Computed values

(110)-oriented intermetallic Zr5Ti4Ir4 surface in I4/m, no. 87, t_film = 22.4 Å / PBEsol / E_vac − EF 3.54 eV